Calculations on MgO$_{4}$ (space group P2/m, monoclinic) with rVV10 yield a ⟨d$_{NN}$⟩ (Mg site, 10-fold coordination) of 2.273 angstrom. Calculations on Cu$_{3}$AlS$_{4}$ (space group I$\bar{4}$2m, tetragonal) with vdW-DF3-opt2 yield a calculated energy gap of 0.00 eV. Calculations on Ca$_{5}$NbO$_{6}$ (space group C2/m, monoclinic) (+1.2% uniaxial strain along [100]) with PET-OMat-S (machine-learned potential) yield a wavenumber of the lowest-lying optical phonon at the Brillouin zone centre (negative if imaginary) of 147.9 cm-1. With GAM, we obtain for In$_{3}$GaN$_{2}$As$_{2}$ (space group Cm, monoclinic) (-1% biaxial strain in the (010) plane) a wavenumber of the lowest-lying optical phonon at the Brillouin zone centre (negative if imaginary) of 52.74 cm-1. With revTPSS, we obtain for InAl4N2As3 (space group R3m) a near-Fermi-level density of states (DOS, window half-width ≈ 0.2 eV) of 0.086 states/eV per atom. Calculations on Hf$_{2}$ZnAl$_{3}$ (space group R$\bar{3}$m, rhombohedral) with PET-MAD-S 1.6 (machine-learned potential) yield a formation energy of -0.49 eV/atom. Calculations on WPtMo$_{2}$S$_{8}$ (space group P$\bar{6}$m2, hexagonal) with r2SCAN+D3(BJ) yield a ρ$_{calc}$ of 6.272 g/cm^3, an average nearest-neighbour interatomic distance of 2.411 angstrom, an a-axis lattice constant of 3.209 angstrom, a unit-cell parameter c of 24.56 angstrom and a ⟨d$_{NN}$⟩ (Pt site, 6-fold coordination) of 2.409 angstrom. Calculations on BeAg2GeS4 (space group I-4) with WC yield a calculated energy gap of 1.39 eV. Calculations on SrMg$_{2}$TeO$_{6}$ (space group R$\bar{3}$, rhombohedral) (at 2.5 GPa) with LDA yield a V/N of 12.2 Å3/atom. With MS0, we obtain for La$_{2}$CdSi$_{2}$ (space group Immm, orthorhombic) a near-Fermi-level density of states (DOS, window half-width ≈ 0.2 eV) of 0.845 states/eV per atom. Calculations on AcAgOSe (space group P4/nmm, tetragonal) (+1.5% biaxial strain in the (110) plane, other dimensions held) with r2SCAN yield a strain-induced change in total energy of 4.424 meV atom⁻¹ and a mean in-plane normal stress in the tension-positive convention of 2.136 GPa. With LDA, we obtain for Sr2CoAuC (space group P4/mmm) a calculated energy gap of 0.00 eV.